Calculated properties

Compound & Symmetry & System & Functional & Remark & Result \\
\hline
Ge7 Si1 & Pmm2 & - & optB88-vdW & - & average volume per atom 23.9 Å³/atom \\
F1 La1 O2 Pb1 & P21/m & - & r2SCAN & without LO-TO splitting & highest-frequency Γ mode without LO–TO splitting 481 cm^-1 \\
Fr2AgGaF6 & Fm-3m & +1.5% biaxial strain in the (111) plane & PBEsol & - & wavenumber of the lowest-lying optical phonon at the Brillouin zone centre (negative if imaginary) 55.12 cm^-1 \\
Cr1 Mo2 Pt8 W1 & I4/mmm & - & PBEsol & - & VRH Poisson's ratio 0.304; polycrystalline longitudinal sound velocity 4.908 km s⁻¹; shear sound speed (polycrystalline) 2.603 km s⁻¹; Debye temperature from elastic constants 353.4 K \\